Computed values

Calculations on Al$_{6}$MnZn$_{2}$ [P$\bar{6}$2c, hexagonal] with SevenNet-l3i5 (machine-learned potential) yield a bulk modulus B of 94 GPa. Calculations on β1-potassium hexafluorouranate(IV) with DFT (PBEsol) yield a bulk modulus B of 49 GPa. Calculations on HgTeSe2 [C2/m] with optB88-vdW yield a bulk modulus B of 35 GPa. With Stillinger-Weber (force field), we obtain for Zn3Se2Te [I-4m2] a bulk modulus B of 74 GPa. With PET-OMat-S (machine-learned potential), we obtain for AsSc$_{4}$SnTe$_{2}$ [P2/m, monoclinic] a bulk modulus B of 65 GPa. Calculations on Lu$_{3}$NbO$_{7}$ [Pnma, orthorhombic] with DFT (PBEsol) yield a bulk modulus B of 146 GPa. Calculations on GaLa$_{2}$Te [P4/mmm, tetragonal] with PET-MAD-S 1.6 (machine-learned potential) yield a bulk modulus B of 52 GPa. With PET-OMat-S (machine-learned potential), we obtain for Cr$_{2}$Cu$_{12}$Mo [I4/m, tetragonal] a bulk modulus B of 133 GPa. With PET-OMat-S (machine-learned potential), we obtain for Ge$_{11}$PbSi$_{2}$ [R3m, rhombohedral] a bulk modulus B of 54 GPa. With DFT (PBEsol), we obtain for Cd$_{2}$GaLiSe$_{4}$ [I$\bar{4}$, tetragonal] a bulk modulus B of 45 GPa. Calculations on AlFe$_{2}$ [P$\bar{3}$m1, trigonal] with DFT (PBEsol) yield a bulk modulus B of 170 GPa. With r2SCAN meta-GGA, we obtain for TiNb4Mo [F-43m] a bulk modulus B of 171 GPa. Calculations on AlCuTi$_{2}$ [P2$_{1}$/m, monoclinic] with EAM (force field) (remark: doubtful: it relaxed to a cell whose proportions differ from the given one's by over 8%) yield a bulk modulus B of 74 GPa. Calculations on AsB$_{6}$NP$_{4}$ [P3m1, trigonal] with DFT (PBEsol) yield a bulk modulus B of 175 GPa. With MACE-MPA-0 (machine-learned potential), we obtain for BiCsNa$_{2}$ [Fm$\bar{3}$m, cubic] (on the lattice of CsNa2Sb) a bulk modulus B of 18 GPa. Calculations on ReTiS3Se [R3m] with r2SCAN+D3(BJ) yield a bulk modulus B of 56 GPa.